Simulation summary

A (221)-oriented surface of LiPtZn₂ (space group Fm3̄m) was studied in r2SCAN+rVV10, where its work function equals 3.90 eV. Within DFT-r2SCAN, YZrPd2 (space group Amm2) is found to have a bulk modulus of 112 GPa. Within DFT-r2SCAN, YNiGe₂ (space group Cmcm) is found to have a formation energy of -0.74 eV/atom. Within DFT-r2SCAN, NiCu₃ (space group Pm3̄m) is found to have a density of 9.30 g/cm³, an energy above competing phases of 32 meV/atom, a cohesive energy of 4.05 eV/atom and a states at Fermi level of 0.47 per eV per atom. Mg₂Cd₅Zn₂S₉ (space group C2) was studied in r2SCAN+rVV10, where its magnetic moment equals 0.00 μB/atom. Within DFT-r2SCAN, a neutral O-site vacancy in K₂NaRuO₅ (space group P3₁) (under oxygen-rich conditions) is found to have a formation energy of 0.58 eV. Within r2SCAN+rVV10, Zn2Sb(BO3)3 (space group C2/c) is found to have a volume of 9.4 Å³/atom. TlGeAsO6 (space group P-31c) (wavelength: 589) was studied in HSE06 with independent particles, where its absorption coefficient at 589 nm on HSE06's bands equals 0 per μm and its electronic permittivity by independent particles on HSE06's bands equals 4.05. Within DFT-r2SCAN, a (100)-oriented surface of YPtAl (space group Pnma) is found to have a work function of 2.77 eV. CsNO₂ (space group P3₁21) was studied in DFT-HSE06, where its computed band gap equals 4.53 eV. Within DFT-r2SCAN, TiWO₄ (space group P2₁/c) is found to have a magnetic moment of 0.00 μB/atom. Cu₃Fe₃Ga₂Se₈ (space group P4̄) was studied in DFT-r2SCAN, where its density equals 5.37 g/cm³, its energy above competing phases equals 48 meV/atom, its cohesive energy equals 3.67 eV/atom and its states at Fermi level equals 0.44 per eV per atom.